W(110), with half a layer of O in threefold hollows (2×1), MoOCl4 adsorbed, 1.13 nm² cell by r2SCAN+rVV10 (remark: a structure isn't fully relaxed; includes a rearrangement of the surface) -> shift in the slab cell's dipole moment caused by adsorption (positive end towards vacuum counted as positive) -0.56 e Å, adsorption-induced change in work function, ΔW 0.86 eV, zero-point energy correction to the adsorption energy 0.02 eV, molar entropy of adsorption (harmonic) at 250 °C and 1 bar -204 J/(mol K)